[r2SCAN+rVV10] Pt(111) on NaTaO3(120) (orthorhombic perovskite structure) (remark: this method failed a lab check: a work of adhesion's change between two substrates): interfacial cleavage energy = 0.880 J/m2, W_adh (upper limit 2 × metal surface energy) = 0.883 J/m2, Young–Dupré contact angle = 125 deg
[r2SCAN+rVV10] Os(0001)/AlInAs₂(100) [zincblende (110)] interface: shortest interfacial contact distance = 2.38 Å, interfacial dipole = 1.20 eV